compound & space group & case & method & remark & result \\
\hline
Pt9ZnSn2 & P4/mmm & neutral Zn-on-Pt antisite (site 3 of 4), 24-atom cell, from the pure elements & DFT-r2SCAN & - & E_form -0.08 eV \\
Sr-Mg-Ag compound SrMg₂Ag₉ & C2/m & In dopant on an Ag site (site 1 of 3), 1 in 27 & PET-MAD-S 1.6 (machine-learned potential) & - & ΔE_sub -0.23 eV \\
potassium sodium phosphide KNa₂P & - & (110) surface slab, about 8 Å thick (on the ordered crystal's own axes), with Li for the outermost Na & HSE12 & - & calculated lowest direct bandgap 0.988 eV \\
lanthanum cobalt germanide La₂CoGe₂ & C2/m & neutral missing La atom (8-fold site), 30-atom cell, from the pure elements & DFT-r2SCAN & - & E_form 3.15 eV \\
Ag14GaSn & Amm2 & - & DFT-HSE06 & - & DOS within ~0.4 eV of EF 0.240 states/eV per atom \\
ZrV2O7 & Pa-3 & Ru substituting for V, 1 in 8 & r2SCAN+rVV10 & - & total spin magnetic moment of the cell 1 Bohr magnetons; maximum atom-resolved spin moment 0.471 Bohr magnetons \\
IrIn6Se2S & P1 & Sn substituting for In (site 6 of 6), 5.56% Sn & DFT-r2SCAN & doubtful: the average over energy may be far from the value at the Fermi level itself, and can even change the other way & DOS within ~0.4 eV of EF 0.145 states/eV per atom \\
Y-Sc-Ni compound YSc₂Ni₃ & P4/mmm & - & PET-OMat-S (machine-learned potential) & without LO-TO splitting & highest Γ-point phonon frequency 247 cm⁻¹ \\
Zr-Pd-Al compound Zr₂PdAl & - & (110) surface slab, about 11 Å thick & DFT-PBEsol & - & a 4.251 Å; lattice parameter b 8.018 Å; ⟨dNN⟩ 2.834 Å; vertical distance between the top and bottom atoms 8.524 Å \\
YAP (yttrium orthoaluminate) & - & W dopant on an Al site, 1 in 8 & SCAN & - & total spin magnetic moment of the cell 3 Bohr magnetons \\
Pd2Mn2PtNi2 & Amm2 & - & DFT-PBEsol & not the ground state & magnetic moment per atom 1.36 Bohr magnetons per atom \\
Y-Pt-Pd-Cd compound Y₂Pt₃PdCd₂ & Cm & - & DFT-PBEsol & - & DOS within ~0.4 eV of EF 0.405 states/eV per atom \\